{"compound": "PbSnFe", "space_group": "Ima2, no. 46", "system": "magnetic ordering: ferromagnetic", "method": "DFT-PBEsol", "calculated electronic band gap [eV]": 0.00}